DFT results

the gas-phase dissociative electron attachment e⁻ + Zr(NMe2)2(OH)2 → Zr(NMe2)(OH)2⁻ + NMe2 / r2SCAN-D4//ωB97X-D3(BJ) (remark: not checked against measurements) / thermochemical threshold at 0 K: 3.30 eV
gas-phase electron-impact dissociative ionization CHClI + e⁻ → Cl⁺ + CHI + 2e⁻ / CCSD(T)//ωB97X-D3(BJ) (remark: not checked against measurements; a ground state's spin is unsure; spin-contaminated) / thermochemical threshold at 0 K: 16.53 eV
gas-phase dissociative electron attachment e⁻ + SiMe2F → SiMe2 + F⁻ / B2GP-PLYP-D3(BJ)//ωB97X-D3(BJ) (remark: not checked against measurements) / thermochemical threshold at 0 K: 2.20 eV
gas-phase ion-pair formation e⁻ + (SiMe2OMe)2O → (CH3)2SiOSi(CH3)2OCH3⁺ (rearranged) + OCH3⁻ + e⁻, parent molecule: 1,3-dimethoxytetramethyldisiloxane / r2SCAN-D4//ωB97X-D3(BJ) (remark: not checked against measurements) / thermochemical threshold at 0 K: 8.39 eV
the gas-phase dissociative ionization e⁻ + HfCl3(StBu) → HfCl2(StBu)⁺ (rearranged) + Cl + 2 e⁻ / PBE0-D3(BJ)//ωB97X-D3(BJ) (remark: not checked against measurements) / thermochemical threshold at 0 K: 11.59 eV
gas-phase ion-pair formation e⁻ + MoCl4(NMe2) → MoCl4⁻ + NMe2⁺ + e⁻ / r2SCAN-D4//ωB97X-D3(BJ) (remark: not checked against measurements; a ground state's spin is unsure; the ion is taken intact, though it has a lower isomer) / thermochemical threshold at 0 K: 7.89 eV
H atom elimination from ZrHF$_3$ upon gas-phase electron capture to leave the ZrF$_3$⁻ anion / CCSD(T)//ωB97X-D3(BJ) (remark: not checked against measurements) / thermochemical threshold at 0 K: 2.03 eV
gas-phase dissociative electron attachment e⁻ + 1,4-C6H4(NH2)2 → C6H6N (SMILES Nc1cc[c]cc1) + NH2⁻, parent molecule: 1,4-diaminobenzene / B2GP-PLYP-D3(BJ)//ωB97X-D3(BJ) (remark: not checked against measurements) / thermochemical threshold at 0 K: 3.75 eV
gas-phase dissociative ionization e⁻ + AlMe3(OH2) → AlMe2(OH2)⁺ + CH3 + 2 e⁻ / CCSD(T)//ωB97X-D3(BJ) (remark: not checked against measurements) / thermochemical threshold at 0 K: 8.64 eV
reaction AlH$_2$(NH$_2$)(g) + e⁻ → AlH$_2$⁺(g) + NH$_2$(g) + 2e⁻ / B2GP-PLYP-D3(BJ)//ωB97X-D3(BJ) (remark: not checked against measurements) / thermochemical threshold at 0 K: 11.69 eV
gas-phase dissociative electron attachment e⁻ + SnMe3(tBu) → SnMe3⁻ + tBu / B2GP-PLYP-D3(BJ)//ωB97X-D3(BJ) (remark: not checked against measurements) / thermochemical threshold at 0 K: 1.05 eV
gas-phase EI fragmentation VO(NH$_2$)$_3$ + e⁻ → [V(NH$_2$)$_3$]⁺ + O + 2e⁻ / CCSD(T)//ωB97X-D3(BJ) (remark: not checked against measurements; some of this molecule's thresholds have a large triples correction) / thermochemical threshold at 0 K: 13.51 eV
F atom elimination from TaF$_3$Cl$_2$ upon gas-phase electron capture to leave the TaF$_2$Cl$_2$⁻ anion / r2SCAN-D4//ωB97X-D3(BJ) (remark: not checked against measurements) / thermochemical threshold at 0 K: 4.05 eV
dissociative electron attachment to gas-phase TaI$_3$ yielding I⁻ and TaI$_2$ / r2SCAN-D4//ωB97X-D3(BJ) (remark: not checked against measurements; a ground state's spin is unsure) / thermochemical threshold at 0 K: 0.42 eV
the gas-phase dissociative ionization e⁻ + AsH2(OMe) → AsH(OMe) + H⁺ + 2 e⁻ / PBE0-D3(BJ)//ωB97X-D3(BJ) (remark: not checked against measurements) / thermochemical threshold at 0 K: 16.50 eV
dissociative electron attachment to gas-phase TaCl$_3$Br$_2$ yielding Br⁻ and TaCl$_3$Br / r2SCAN-D4//ωB97X-D3(BJ) (remark: not checked against measurements) / thermochemical threshold at 0 K: -0.24 eV
gas-phase dissociative ionization e⁻ + BCl2(SMe) → BCl2 + SMe⁺ + 2 e⁻ / r2SCAN-D4//ωB97X-D3(BJ) (remark: not checked against measurements) / thermochemical threshold at 0 K: 13.30 eV
gas-phase EI fragmentation SbFBr$_2$ + e⁻ → [SbBr$_2$]⁺ + F + 2e⁻ / B2GP-PLYP-D3(BJ)//ωB97X-D3(BJ) (remark: not checked against measurements) / thermochemical threshold at 0 K: 12.55 eV
F atom elimination from MoF$_3$Cl$_2$ upon gas-phase electron capture to leave the MoF$_2$Cl$_2$⁻ anion / B2GP-PLYP-D3(BJ)//ωB97X-D3(BJ) (remark: not checked against measurements) / thermochemical threshold at 0 K: 1.19 eV
gas-phase dissociative electron attachment e⁻ + SiH2Ph → SiHPh⁻ + H / PBE0-D3(BJ)//ωB97X-D3(BJ) (remark: not checked against measurements) / thermochemical threshold at 0 K: 1.62 eV
gas-phase dissociative electron attachment e⁻ + In(OEt) → In⁻ + OEt / B2GP-PLYP-D3(BJ)//ωB97X-D3(BJ) (remark: not checked against measurements; an atom's spin-orbit lowering may be too small; a structure keeps a stray imaginary mode) / thermochemical threshold at 0 K: 3.25 eV
dissociative electron attachment to gas-phase SiCl(OH)$_2$ yielding Cl⁻ and Si(OH)$_2$ / CCSD(T)//ωB97X-D3(BJ) (remark: not checked against measurements) / thermochemical threshold at 0 K: -0.87 eV
electron-attachment-induced H$_2$O loss from gas-phase Fe(CO)$_4$(OH$_2$) giving Fe(CO)$_4$⁻ / r2SCAN-D4//ωB97X-D3(BJ) (remark: not checked against measurements; the double hybrid and the other functionals disagree) / thermochemical threshold at 0 K: -2.08 eV
gas-phase ion-pair formation e⁻ + MoCp2(OMe) → MoCp(OMe)⁺ + Cp⁻ + e⁻ / ωB97M-V//ωB97X-D3(BJ) (remark: not checked against measurements) / thermochemical threshold at 0 K: 7.45 eV
the gas-phase ion-pair formation e⁻ + HCOCl → ClCO⁺ + H⁻ + e⁻ / ωB97M-V//ωB97X-D3(BJ) (remark: not checked against measurements) / thermochemical threshold at 0 K: 11.40 eV
gas-phase EI fragmentation SiOF(OH) + e⁻ → [SiO(OH)]⁺ + F + 2e⁻ / CCSD(T)//ωB97X-D3(BJ) (remark: not checked against measurements) / thermochemical threshold at 0 K: 15.44 eV
the gas-phase dissociative electron attachment e⁻ + Si(iPr)F2 → SiF2 + iPr⁻ / PBE0-D3(BJ)//ωB97X-D3(BJ) (remark: not checked against measurements) / thermochemical threshold at 0 K: 1.98 eV
gas-phase dissociative electron attachment e⁻ + SiPhF3 → SiPhF2 + F⁻ / r2SCAN-D4//ωB97X-D3(BJ) (remark: not checked against measurements) / thermochemical threshold at 0 K: 3.54 eV
gas-phase dissociative electron attachment e⁻ + SnCl3(OEt) → SnCl2(OEt)⁻ + Cl / PBE0-D3(BJ)//ωB97X-D3(BJ) (remark: not checked against measurements) / thermochemical threshold at 0 K: -0.17 eV
gas-phase dissociative electron attachment e⁻ + AsH2(NHMe) → AsH2 + NHMe⁻ / B2GP-PLYP-D3(BJ)//ωB97X-D3(BJ) (remark: not checked against measurements) / thermochemical threshold at 0 K: 2.14 eV
gas-phase dissociative ionization e⁻ + InH2(OEt) → InH(OEt)⁺ + H + 2 e⁻ / ωB97M-V//ωB97X-D3(BJ) (remark: not checked against measurements) / thermochemical threshold at 0 K: 9.75 eV
gas-phase electron-impact dissociative ionization AlFBr + e⁻ → Br⁺ + AlF + 2e⁻ / PBE0-D3(BJ)//ωB97X-D3(BJ) (remark: not checked against measurements) / thermochemical threshold at 0 K: 14.11 eV